Computed values

| crystal | symmetry | case | theory | remark | substitution energy [eV] |
|---|---|---|---|---|---|
| Ba2MnO4 | I4/mmm | Rb substituting for Ba, 1 in 10 | HSE | not the ground state | 5.18 |